Simulation summary

EuPd3 [Pm-3m, No. 221] by r²SCAN+U => mean spins with what they induce (Eu) 6.88 μB
TbCoSi2 [Cmcm, No. 63] by DFT-r2SCAN => wavelength (dip in reflectance) 580 nm, reflectance (dip in reflectance) 38 %
Hf3Rh4Ge2Si2 [Immm, No. 71] by DFT-r2SCAN => field gradient Vzz (Rh) -4.35 ×10²¹ V/m², field gradient's asymmetry (Rh) 0.83, field gradient Vzz (Ge) 9.09 ×10²¹ V/m², field gradient's asymmetry (Ge) 0.57, quadrupole coupling size (Ge) 43.1 MHz, highest NQR line (Ge) 6.99 MHz
NiP3O9 [Pccn] by r²SCAN+U => energy above hull 48 meV/atom, density 3.13 g/cm³
BaCaN4 [C2, No. 5] by DFT-HSE06 => sizes of the largest moments within atomic spheres (N) 0.29 μB
SrRhZnSi2 [I-4m2, No. 119] by DFT-r2SCAN => interband ε2 (3 eV) 12, interband ε2 (5 eV) 6.2
C9H4I2OS2 [P2_1/c, No. 14] by r²SCAN+rVV10 => electrons per atom (filled shells, C 2p) 2.7, band centre from the valence band top (filled shells, C 2p) -4.72 eV, electrons per atom (filled shells, H 1s) 0.7, band centre from the valence band top (filled shells, H 1s) -6.35 eV, electrons per atom (filled shells, O 2p) 4.6, band centre from the valence band top (filled shells, O 2p) -3.50 eV
LaTa2N4 [Cmcm] by DFT-r2SCAN => energy of formation -1.47 eV per atom
C7H20ClO2PSi2 [P-1, No. 2] by r²SCAN+rVV10 => bulk modulus 8 GPa
SrMgAuSn2 [I-4m2, No. 119] by DFT-r2SCAN => mean Bader basin volume (Sr) 21.0 Å³, mean Bader basin volume (Mg) 7.2 Å³, mean Bader basin volume (Au) 31.4 Å³, mean Bader basin volume (Sn) 35.3 Å³
DyNiO3 [Pnma] by r²SCAN+U => field gradient Vzz (Ni) -0.93 ×10²¹ V/m², field gradient's asymmetry (Ni) 0.49, quadrupole coupling size (Ni) 3.66 MHz, highest NQR line (Ni) 1.90 MHz
Pd3PtCu3 [R-3, No. 148] by DFT-r2SCAN => mean Bader basin volume (Pd) 14.9 Å³, mean Bader basin volume (Pt) 17.3 Å³, mean Bader basin volume (Cu) 11.0 Å³
Rb2CrCl5·H2O [Pnma, No. 62] by r²SCAN+U => bulk over shear modulus 1.98, longitudinal sound speed 2.89 km/s, transverse sound speed 1.59 km/s, mean sound speed 1.77 km/s, Debye temperature 187 K, minimum lattice thermal conductivity 0.42 W/(m K)
YHfAl4 [F-43m, No. 216] by DFT-r2SCAN => computed band gap 0.00 eV
C6H3O2NCl2 [P-1] by r²SCAN+rVV10 shifted to the HSE06 gap => onset of direct absorption at 1 per μm 3.37 eV, computed onset above band gap 0.10 eV, onset of direct absorption at 10 per μm 3.63 eV, direct absorption at 589 nm 0.00 per μm, efficiency of an ideal solar cell 0.5 μm thick by direct absorption 1.9 %
BaPdSi2 [Pmmn, No. 59] by DFT-r2SCAN => plasma frequency 3.95 eV, rms Fermi velocity 6.44 ×10⁵ m/s, resistivity times mean free path 21.7 ×10⁻¹⁶ Ω m², lowest plasma frequency 0.98 eV, highest plasma frequency 4.99 eV, resistivity times mean free path along best axis 13.6 ×10⁻¹⁶ Ω m²